Simulation summary

The (100) surface of YCo2Ge2 (space group I4/mmm) (7.8 Å film) was studied in r²SCAN+rVV10, where its electronic DOS in a window of about ±0.2 eV centered on the Fermi energy equals 0.807 states/eV per atom.

The (100) surface of Sc5In2Al (space group I4/mmm) (4.5 Å film) was studied in DFT-r2SCAN, where its electronic DOS in a window of about ±0.2 eV centered on the Fermi energy equals 1.118 states/eV per atom.

Within DFT-HSE06, a Cr-for-W substitution in WTi2SiC4 (space group P3m1, No. 156) (1 in every 4 substituted) (remark: doubtful: the average over energy may be far from the value at the Fermi level itself, and can even change the other way) is found to have an electronic DOS in a window of about ±0.4 eV centered on the Fermi energy of 0.161 states/eV per atom and an electron spin polarization in an energy window around EF of -21.19 %.

Within HSEsol+SOC, an O-for-S substitution in 1T-tantalum disulphide (25% O substitution) is found to have an electronic DOS in a window of about ±0.4 eV centered on the Fermi energy of 0.472 states/eV per atom.

Within r²SCAN+rVV10, a RbAgO2(100) slab (space group Cmcm, No. 63) (slab thickness = 11.6 Å) is found to have an IP of 4.07 eV.

Within DFT-HSE06, Cd2Si2Sb3As (space group C2) is found to have a formation energy of -0.04 eV atom⁻¹.

An O-for-H substitution in a sheet of LuHCl (1 in every 8 substituted) was studied in DFT-r2SCAN, where its lattice parameter along the a axis equals 3.650 Å, its out-of-plane distance between the outermost atoms equals 6.021 Å, its doped-site bond distance d_avg, averaged over the 4 nearest neighbours equals 2.145 Å and its areal strain based on area per atom equals 1.376 %.

A Sr-for-Y substitution in perovskite YGaO3 (1 in every 8 substituted) was studied in DFT-r2SCAN, where its lattice parameter along the a axis equals 5.542 Å, its b equals 7.573 Å, its lattice parameter c equals 5.286 Å, its doped-site bond distance d_avg, averaged over the 8 nearest neighbours equals 2.562 Å and its volume change per atom equals 1.058 %.

Bi substituting for Sn (4-fold site) in Ca2Rh4GaSn3 (space group C222) (1 in 9) was studied in rMS-RPBEl (remark: doubtful: it includes the strain energy of another functional's geometry), where its substitution energy E_sub equals 0.78 eV.

a La3PdGa3Ge2(10-10) slab (space group P-62m, No. 189) (slab thickness = 18.8 Å) was studied in DFT-r2SCAN, where its mean distance to the closest neighbouring atom equals 2.792 Å, its height difference between the highest and lowest nuclei in the film equals 17.68 Å and its closest atom–atom distance equals 2.595 Å.

Within DFT-PBEsol, a Se-for-P substitution (next to 1 Al and 3 Ga) in Ga2AlBP4 (space group P3m1, No. 156) (1 in every 16 substituted) is found to have a substitution energy E_sub of 0.57 eV.

Within HISS, a Hf4In2BN(10-10) slab (space group P-3m1, No. 164) (slab thickness = 5.8 Å) is found to have an electronic DOS in a window of about ±0.2 eV centered on the Fermi energy of 0.527 states/eV per atom.

A neutral Pd antisite on the Au site in Pd4Au (space group Immm, No. 71) (in the palladium-rich limit, using a cell of 35 atoms) was studied in DFT-r2SCAN, where its formation energy equals 0.03 eV.

Within DFT-r2SCAN, a Mo-for-Sc substitution in AlB2-type scandium diboride (1 in every 18 substituted) is found to have a lattice parameter along the a axis of 3.131 Å, a lattice parameter c of 3.506 Å, a doped-site bond distance d_avg, averaged over the 12 nearest neighbours of 2.492 Å and a volume change per atom of -1.308 %.

Within HISS+SOC, a ScAgTe2(001) slab (space group P-42_1m, No. 113) (slab thickness = 9.1 Å) is found to have a calculated E_gap of 2.10 eV.

Ca2Zn4AlSn3 (space group C222, No. 21) was studied in DFT-PBEsol (remark: doubtful: it relaxed to a cell whose proportions differ from the given one's by over 8%), where its compression modulus equals 59 GPa.

Within HSEsol, Mn4OsGe (space group Cmmm, No. 65) is found to have an electronic DOS in a window of about ±0.4 eV centered on the Fermi energy of 0.527 states/eV per atom, an electron spin polarization in an energy window around EF of -24.63 % and a maximum local spin moment of 3.824 μB.

Within DFT-PBEsol, a Sc-for-Sn substitution in chalcopyrite zinc tin diarsenide (space group I-42d, No. 122) (1 in every 10 substituted) is found to have a lattice parameter along the a axis of 5.832 Å, a lattice parameter c of 11.73 Å, a doped-site bond distance d_avg, averaged over the 4 nearest neighbours of 2.609 Å and a volume change per atom of -0.462 %.

The (001) surface of Ta2Mn (space group I4/mmm) (14.5 Å film) was studied in DFT-PBEsol, where its vacuum work function equals 4.43 eV.

a Fe4Pd3Ni(010) slab (space group C2/m, No. 12) (slab thickness = 6.8 Å) was studied in DFT-HSE06, where its vacuum work function equals 4.08 eV.

SrAl (space group R-3m, No. 166) was studied in DFT-PBEsol, where its calculated E_gap equals 0.00 eV.

The (100) surface of Cu2SiSe3 (space group Imm2) (11.7 Å film) was studied in HISS, where its calculated E_gap equals 1.25 eV.

ZrSnGeSiO8 (space group P1, No. 1) was studied in MACE-MPA-0 (machine-learned potential), where its shear modulus (VRH average) equals 11.57 GPa, its Young's modulus (Voigt–Reuss–Hill average) equals 26.95 GPa, its Γ-point frequency of the computational cell's topmost phonon branch equals 974.7 cm-1, its polycrystalline Poisson's ratio ν (Hill average) equals 0.165, its longitudinal sound speed in the polycrystalline material equals 3.126 km/s and its transverse elastic wave velocity in the polycrystal equals 1.980 km/s.

FeCo3Ni12 (space group Amm2) was studied in SevenNet-0 (machine-learned potential), where its compression modulus equals 206 GPa.

Within DFT-r2SCAN, the (10-10) surface of Sc2S3 (space group R-3c) (5.5 Å film) is found to have an IP of 6.99 eV.

Au substituting for Al in γ′-Ni3Al (space group Pm-3m) (1 in 8) was studied in DFT-r2SCAN (remark: doubtful), where its cell spin magnetic moment equals 8.58 μB.

Ba2As5P (space group Cm, No. 8) was studied in B3PW91, where its enthalpy of mixing ΔH_mix from the C2/m end members BaP3 and BaAs3 equals 6.245 meV/atom.

Within DFT-HSE06, a Nb3In(110) slab (space group P4/mmm, No. 123) (slab thickness = 7.2 Å) (remark: doubtful: it includes the strain energy of another functional's geometry) is found to have a surface formation energy of 2.04 J/m².

a titanium monosilicide(010) slab (space group Cmcm, No. 63) (slab thickness = 9.3 Å) was studied in vdW-DF2, where its electronic DOS in a window of about ±0.2 eV centered on the Fermi energy equals 0.863 states/eV per atom.

Within DFT-HSE06, an In4AlN5(100) slab (space group I-4m2, No. 119) (slab thickness = 3.4 Å) (remark: doubtful: the cells may differ in a second way, such as a distortion that only some of them made, so their differences needn't come from the stated change) is found to have a calculated lowest direct band-gap energy E_dir of 1.932 eV.

a Sc3Ir2In3(10-10) slab (space group P-62m, No. 189) (slab thickness = 19.2 Å) was studied in DFT (LDA) (remark: doubtful: it includes the strain energy of another functional's geometry), where its surface formation energy equals 1.91 J/m².

an Ir2PdGa3(110) slab (space group P4/mmm, No. 123) (slab thickness = 6.2 Å) was studied in DFT-r2SCAN, where its vacuum work function equals 4.85 eV.